Simulation summary

formula & symmetry & system & method & result \\
\hline
(11-20) BaSr2Mg2In2 surface & #166 & 13.0 Å film & SG4 & DOS near EF (about ±0.2 eV) 0.863 states/eV per atom \\
(10-10) NbIrIn surface & #189 & 20.0 Å film & r²SCAN & DOS near EF (about ±0.2 eV) 0.501 states/eV per atom \\
α-UB2C & - & - & r²SCAN & DOS near EF (about ±0.2 eV) 1.078 states/eV per atom \\
(110) TaNbGe4 surface & #12 & 9.4 Å film & HSE & DOS near EF (about ±0.2 eV) 0.419 states/eV per atom \\
(010) Y6AsSb5 surface & #12 & 19.3 Å film & GGA-PBEsol & DOS near EF (about ±0.2 eV) 0.213 states/eV per atom \\
Hf2S3Te & Pm & sheet, 2 layers & LDA & DOS near EF (about ±0.2 eV) 0.110 states/eV per atom \\
Mn2PtNi9 & P-3m1 & (0001) surface, 12.3 Å film & GGA-PBEsol & DOS near EF (about ±0.2 eV) 1.225 states/eV per atom; spin polarization around the Fermi energy -41.80 %; highest spin moment of any atom 3.689 μB \\
TiTaZnC & - & (11-20) film, about 9 Å thick (on the ordered crystal's own axes), with Hf for the outermost Ti & BLYP & DOS near EF (about ±0.2 eV) 0.591 states/eV per atom \\